Task: estimate the DFT (r2SCAN) result for AlTa₃C (No. 63).
Answer: energy width of the hyperbolic regime 0.00 eV, C* 4, color coordinate L* 76.7, colour coordinate a* 0.00, b* 4 and minimum plasma frequency over polarization directions 2.58 eV